Simulation summary

According to r2SCAN+rVV10, C10H16N2O7 (P1) has a m*h,a of 10 m0.

At the r2SCAN level, TlGaSiF6 (P3m1) shows a basal-plane hole effective mass of 2.1 m0 and a c-axis hole effective mass of 42 m0.

According to r2SCAN+U+rVV10, Ti2IBrCl2 (Pmn2_1) has a b-axis hole effective mass of 6.2 m0 and a m*h,a of 9.2 m0.

According to r2SCAN+U, BaFe12O19 (P63/mmc) has a basal-plane hole effective mass of 2.0 m0.

According to r2SCAN, BaHgPdF6 (C2) has a b-axis hole effective mass of 0.48 m0 and a mh* (⊥ ab plane) of 12 m0.

According to r2SCAN+rVV10, Bi2InS4Cl (C2/m) has a mh* (4° from a) of 0.53 m0, a b-axis hole effective mass of 0.61 m0 and an effective mass of holes at 4° to the ab-plane normal of 3.0 m0.

At the r2SCAN+rVV10 level, Li2MgZrTe4 (P2/m) shows a b-axis hole effective mass of 0.21 m0, a m*h,a of 0.42 m0 and a mh* (⊥ ab plane) of 2.0 m0.

According to r2SCAN, Li4PoO5 (P-1) has a hole effective mass along a direction 13° from [110] of 2.1 m0, a hole effective mass along a direction 5° from [101] of 3.9 m0 and a hole effective mass along a direction 31° from [1−10] of 11 m0.

At the r2SCAN+rVV10 level, Fr2HCl (R-3m) shows a basal-plane hole effective mass of 4.7 m0 and a c-axis hole effective mass of 9.8 m0.

According to r2SCAN+U, Li2Co(PO4)F (Pnma) has a b-axis hole effective mass of 3.0 m0, a m*h,a of 4.4 m0 and a c-axis hole effective mass of 7.4 m0.

At the r2SCAN level, Pb2NpO5 (Immm) shows a b-axis hole effective mass of 42 m0.

At the r2SCAN level, La3PO3 (C2/m) shows a b-axis hole effective mass of 0.21 m0, a hole effective mass at 5° from the c axis of 10 m0 and a hole effective mass at 5 degrees from the direction perpendicular to the bc plane of 17 m0.